Computed values

α-cristobalite SiO2(101) with 4.9 single silanols per nm², reaction Ga-O-H* + SiCl4 → Ga-O-SiCl3* + HCl (next cycle's ligand exchange; following O-H* + GaMe3 → O-GaMe2* + CH4 and then O-GaMe2* + H2O → O-GaMe(OH)* + CH4 and then O-GaMe(OH)* + H2O → O-Ga(OH)2* + CH4; the grafted Ga is bonded to one O and one OH of the surface), 1.63 nm² cell by r2SCAN+rVV10 (remark: the saddle covers only part of the step; the starting surface has a lower form) -> H-Cl distance at the transition state (a bond that the reaction forms) 2.45 Å, Si-O distance at the transition state (a bond that the reaction forms) 2.20 Å, O-H distance at the transition state (a bond that the reaction breaks) 0.97 Å, Si-Cl distance at the transition state (a bond that the reaction breaks) 2.05 Å